Simulation summary

Crystal	Symmetry	Method	Remark	Result
YLiS2O8	Amm2	LDA	-	first-shell O bond distance (max.) 1.505 angstrom
ZnSnCu2O4	I4mm	r2SCAN	doubtful: it includes the strain energy of another functional's geometry	formation energy -0.93 eV/atom